Calculated properties

| formula | space group | case | method | result |
|---|---|---|---|---|
| triclinic NaSeO4 | P-1 | - | DFT (r2SCAN) | lowest optical phonon at the zone centre (negative if imaginary) 83.93 cm⁻¹; mean electronic relative permittivity 2.559; long-wavelength refractive index (mean over directions) 1.600 |
| cubic cesium silver bismuth bromide Cs2AgBiBr6 | Fm-3m | P = 4 GPa | PET-OMAD-S (machine-learned potential) | volume 31.2 Å³/atom |